DFT results

[r2SCAN meta-GGA] Ta₂S₃ (#182): incompressibility = 116 GPa